Calculated properties

| compound | space group | method | formation energy [eV per atom] |
|---|---|---|---|
| orthorhombic Mn19Fe4C6 | Imm2, No. 44 | PBE | -0.06 |
| orthorhombic YAlN2 | Ima2, No. 46 | PET-OMAD-S (machine-learned potential) | -1.29 |